Q: What does rVV10 give for In9Ga3SbSe11 in P3 (far pair)?
A: The computed E_gap (HOMO-LUMO) is 0.000 eV.